{"compound": "Y3Rh2IrSn3 intermetallic", "space_group": "P-62m, hexagonal", "method": "DFT-r2SCAN", "atomic volume [A^3/atom]": 21.1}
{"compound": "HfPdAl", "space_group": "P-62c", "method": "DFT-r2SCAN", "atomic volume [A^3/atom]": 17.3}